We ran r2SCAN, from the optical spectrum on Li7Sn3 (P21/m) and found that its conduction-electron plasma energy is 3.30 eV.
We ran r2SCAN, from the optical spectrum on LiIrB (Fddd) and found that its conduction-electron plasma energy is 1.96 eV.
We ran r2SCAN, from the optical spectrum on LuIn3 (Pm-3m) and found that its conduction-electron plasma energy is 6.69 eV.
We ran r2SCAN, from the optical spectrum on LiMgIn2 (I4/mmm) and found that its conduction-electron plasma energy is 8.30 eV.
We ran r2SCAN, from the optical spectrum on LuMgAl (P-62m) and found that its conduction-electron plasma energy is 2.48 eV.
When Li2RhSi (F-43m) is calculated with r2SCAN, from the optical spectrum, the conduction-electron plasma energy is 7.23 eV.
When Ba7Ir12B12 (R-3m) is calculated with r2SCAN, from the optical spectrum, the conduction-electron plasma energy is 1.64 eV.
We ran r2SCAN+rVV10, from the optical spectrum on Zr3Sb (Pm-3n) and found that its conduction-electron plasma energy is 4.16 eV.
We ran r2SCAN+rVV10, from the optical spectrum on KTe (dipotassium ditelluride) (Cmcm) and found that its conduction-electron plasma energy is 2.51 eV.
We ran PBEsol, from the optical spectrum on W4CrSiB2 (I4/mcm) (wavelength: 633, thickness: 10) and found that its conduction-electron plasma energy is 4.73 eV.
When BaAl2Si2 (Cmcm) is calculated with r2SCAN, from the optical spectrum, the conduction-electron plasma energy is 2.24 eV.
We ran r2SCAN, from the optical spectrum on Ca2Sn5Sb (P4/mmm) and found that its conduction-electron plasma energy is 6.22 eV.
When Li2CaPd2 (I4/mmm) (wavelength: 633, thickness: 10) is calculated with PBEsol, from the optical spectrum, the conduction-electron plasma energy is 4.44 eV.
We ran r2SCAN+rVV10, from the optical spectrum on LiAuSn (P63/mmc) and found that its conduction-electron plasma energy is 6.55 eV.
When HfCu4Be (R3m) is calculated with r2SCAN, from the optical spectrum, the conduction-electron plasma energy is 1.89 eV.
When PtCuIn3Sn (Pmm2) (wavelength: 800, thickness: 10) is calculated with PBEsol, from the optical spectrum, the conduction-electron plasma energy is 6.44 eV.